DFT results

[DFT (PBEsol)] Al in place of Si at the WSi2(110) (tetragonal) / TaN(0001) (WC-type, Ta-terminated) coincidence interface, areal solute density 1/0.71 nm⁻², commensurate 4:9 surface cells, θ = 0.2°, ε(TaN) = 3.1%, 2.3% (remark: the same calculation in r2SCAN missed its lab check; an idealized interface, with no sites tried inside the TaN; the conductor would break within itself first): Rice-Wang change in the work of separation per solute atom (negative if embrittling) (solute on the TaN fracture surface) = 1.24 eV
[HSE06 hybrid DFT] HfO2 in Pca21, In on Hf's site, charge -2, spin 1/2, about C1 symmetry, nucleus: O with 3 Hf at 2.10 to 2.17 Å and 1 In at 2.26 Å, 2.26 Å from the atom with the most spin (remark: this charge is never the stable one; the electron may be partly the host's own): isotropic ¹⁷O hyperfine coupling a = -86.5 MHz, axial ¹⁷O hyperfine coupling b (A∥ = a + 2b) = -5.47 MHz, quadrupole coupling eQVzz/h of ¹⁷O = -0.99 MHz, field-gradient asymmetry η = 0.46, net spin on the atom (in its Voronoi cell) = 0.056 electrons, net s spin on the atom (in its PAW sphere) = 0.009 electrons
[ωB97M-V//ωB97X-D3(BJ)] vapor-phase protonolysis Rh(C5H4Et)(CO)2 + HCl → RhCl(CO)2 + C5H5Et, EtCpH: 1-ethylcyclopentadiene (remark: this method missed its lab check on transition metals' reaction enthalpies): reaction enthalpy at 298 K = 99.9 kJ/mol, Gibbs energy of reaction at 100 °C and 1 bar = 82.1 kJ/mol, Gibbs energy of reaction at 200 °C and 1 bar = 77.1 kJ/mol, Gibbs energy of reaction at 300 °C and 1 bar = 72.3 kJ/mol, Gibbs energy of reaction at 400 °C and 1 bar = 67.6 kJ/mol
[transition-state theory on r²SCAN+rVV10] Si(100)-(2×1) surface with one NH2 and one H per dimer (all NH2 on the same side of the dimer row), etch step (*Si)2(*SiH)Si(NH2) + HF(g) + HF(g) → (*Si)(*SiH)SiF(NH2) + *SiH + HF(g) (HF breaking the Si-Si back bond, with a second HF as the proton's relay), simulation cell of 1.18 nm² (remark: this method missed its lab check on barriers; a higher saddle may lie on the way; a lower path may exist; the relay never takes the proton): log10 of the rate constant of crossing the barrier in s⁻¹ (from the adsorbed state, 25 °C) = -19.8, log10 of the rate constant of crossing the barrier in s⁻¹ (from the adsorbed state, 250 °C) = -5.3, log10 of the rate constant of crossing the barrier in s⁻¹ (from the adsorbed state, 600 °C) = 2.6
[r²SCAN+rVV10] Bi_3/RuAl(110) (clean surface), minimum-energy configuration found, non-reacted with the surface (remark: this method missed its lab check; the program warned about an electronic state; the slab's magnetism may be an artefact): binding energy per atom against isolated adatoms (positive if bound) = 0.04 eV, energy to detach one atom as an isolated adatom = 0.07 eV, binding energy per atom against free atoms (positive if bound) = 3.90 eV
[HSE06 on r²SCAN+rVV10 geometries] B3-type Al0.75Sc0.25N with cation-site occupancies of 2.08% Zn and 2.08% Zr, cell and ions relaxed to zero stress, single Al34Sc12ZrZnN48 SQS cell (remark: this method missed its lab check): calculated band gap (counting any defect levels) = 3.53 eV
[r²SCAN+rVV10] wurtzite ZnO with Y on 12.5% of the cation sites and compensating vacancies on 6.25% of the cation sites, stress-free, one quasi-random Zn39Y6O48 cell, uniform polarization reversal through the layered hexagonal structure (remark: not checked against measurements; includes an atom's hop to another site): switching barrier = 112.9 meV per formula unit, energy of the reversed state relative to the start, with the dopants left in place = 31.6 meV per formula unit
[r²SCAN+rVV10] amorphous LaAlO3, one N2 molecule, at one cell's lowest site, centred 2.17 Å from the nearest atom of the undisturbed glass, closest contact N to O 2.69 Å, at rest (remark: a learned potential made the glass; bonds of the glass change; counted from a lower form of the glass): harmonic wavenumber of the guest with the glass held still (highest mode) = 2420 cm-1, harmonic wavenumber of the guest with the glass held still (2nd highest mode) = 270 cm-1, harmonic wavenumber of the guest with the glass held still (3rd highest mode) = 220 cm-1, harmonic wavenumber of the guest with the glass held still (4th highest mode) = 190 cm-1, harmonic wavenumber of the guest with the glass held still (5th highest mode) = 170 cm-1, harmonic wavenumber of the guest with the glass held still (6th highest mode) = 100 cm-1